Calculations on substitutional In on the Zn site paired with substitutional Cl on the Se site in ZnSe (charge 0, atom: Se with 3 Zn at 2.43 to 2.45 Å and 1 In at 2.72 Å, 2.7 Å from the defect) with r²SCAN ΔSCF (remark: such values missed their lab check, which had only other elements) yield a Se 3d core-level shift (CLS) referenced to the ideal bulk crystal of -0.25 eV, a Se 3d initial-state CLS vs. defect-free bulk of -0.16 eV and a final-state term of the Se 3d CLS (referenced to the defect-free bulk) of -0.09 eV.